Simulation summary

compound & symmetry & case & method & remark & m$_e$* [m₀] \\
\hline
Ca3ZnO4 & P-43m & - & DFT-LDA & - & 0.37 \\
hexagonal ordered AlSe$_{0.5}$S$_{0.5}$ & P6$_3$mc, no. 186 & - & r2SCAN+rVV10 & - & 0.50 \\
monoclinic InGaAl4N6 & Cm, #8 & - & DFT (PBEsol) & - & 0.25 \\
monoclinic Mg$_2$Zn$_3$CdO$_6$ & Cm, no. 8 & - & DFT (PBEsol) & - & 0.19 \\
caesium silver antimony chloride double perovskite & - & - & PBEsol+D3 & - & 0.35 \\
tellurantimony (antimony tritelluride) & - & two-dimensional (2D) nanosheet, 2 layers & r2SCAN+D4 & - & 0.10 \\
monoclinic Mg$_2$Zn$_2$HF$_7$ & Cm, no. 8 & - & DFT (PBE) & - & 1.31 \\
monoclinic ordered AlTa$_{0.5}$Nb$_{0.5}$O$_4$ & P2, no. 3 & - & DFT (PBEsol) & - & 2.41 \\
monoclinic Sc$_4$InB$_2$N$_7$ & Cm, no. 8 & - & DFT (PBE) & - & 0.65 \\
tetragonal Cs$_2$AgBiI$_4$Br$_2$ & I4/mmm, no. 139 & - & DFT (PBEsol) & - & 0.22 \\
In2Ga3AlP6 & C2 & - & DFT-LDA & doubtful & 0.14 \\
trigonal GaBP$_2$ & P3m1, no. 156 & - & WC & - & 0.31 \\
SnGeSi4O12 & C2 & - & mBJ & - & 0.61 \\
monoclinic sodium metaantimonite & C2/c, no. 15 & - & PBEsol+D3 & - & 0.47 \\
Li2SeO4 & Cmcm & - & DFT (PBEsol) & - & 0.72 \\
Ge2PBr & Pmn21 & sheet, 1 layer & DFT-LDA & - & 0.17 \\